DFT results

Within PBEsol, IrPd2 (I4/mmm) is found to have a θ_D from the mean sound velocity of 345.2 K.